[r2SCAN] Ir3Rh12Ni (P4/mmm): number of 3d electrons per nickel atom in filled states = 8.7, Ni 3d-band center vs. E_F (occupied states) = -2.11 eV, number of 4d electrons per rhodium atom in filled states = 8.1, Rh 4d-band center vs. E_F (occupied states) = -3.21 eV, number of 5d electrons per iridium atom in filled states = 7.8, Ir 5d-band center vs. E_F (occupied states) = -3.60 eV